{"formula": "ABC-type thermal ALD of Mo on Mo(110) (A = Mo(CH2CHCH2)Cp(CO)2, B = O₂, C = NH₃)", "case": "doses: 10 Pa for 2 s then 100 Pa for 10 s then 100 Pa for 10 s, with 5 s purges", "xc": "a mean-field microkinetic model on optB88-vdW//rev-vdW-DF2 (worse than guessing on published processes)", "remark": "this model missed its lab check; the precursor already loosens a ligand as it lands; the model has no sink for the precursor's carbon, so any that stays limits growth; saturation is unsure, as dense layers rebuild the surface; no growth of Mo, with solid MoO2 favoured; that may be false, as this functional puts deposition too far uphill", "net Mo GPC at 100 °C [atoms/nm²]": 0.00, "net Mo GPC at 200 °C [atoms/nm²]": 0.00}